When a free-standing (110) film of 6 cation layers cut from rutile (P42/mnm) TiO2 (2×1 cell, bare, doped with 1 Zr for Ti per 38 Å² cell, dopants in the outermost cation layer) is calculated with one-shot HSE06 on r²SCAN+rVV10 orbitals and geometries (remark: not checked against measurements), the solution energy (taking up monoclinic ZrO2 and giving off rutile TiO2) is 0.702 eV per Zr.